DFT results

gas-phase reaction S(NH2)2 → S(NH2) + NH2; ωB97M(2)//PBE0-D3(BJ) (remark: not checked against measurements); bond dissociation enthalpy at 298 K 256.3 kJ/mol
the gas-phase reaction BH2(OEt) → BH2 + OEt; r²SCAN-D4//PBE0-D3(BJ) (remark: not checked against measurements); bond dissociation enthalpy at 298 K 554.3 kJ/mol
gas-phase reaction ZnMe(NC4H8) → ZnMe + NC4H8, NC4H8: pyrrolidino; CCSD(T)//PBE0-D3(BJ) (remark: not checked against measurements); bond dissociation enthalpy at 298 K 305.2 kJ/mol
gas-phase reaction AsFCl2 → AsCl2 + F; PBE0-D3(BJ); bond dissociation enthalpy at 298 K 427.6 kJ/mol; reaction entropy at 298 K and 1 bar 135 J/(mol K)